{"formula": "nitrogen-on-oxygen substitutional defect in InGaZnO₄ (amorphous, 3 K/ps cooling)", "case": "nearest neighbors of the original O atom: Zn (1.96 Å), Ga (2.02 Å), In (2.19 Å), In (2.26 Å)", "xc": "DD-PBE0", "remark": "a learned potential made the glass; not checked against measurements, and a related check on crystals missed; a single hole may be bound too weakly; one site in one model", "charge-state transition level (+/0) under the CBM [eV]": 1.13, "charge-state transition level (0/-) under the CBM [eV]": 1.55, "charge-state transition level (+/0) referenced to the VBM [eV]": 2.30, "charge-state transition level (0/-) referenced to the VBM [eV]": 1.88}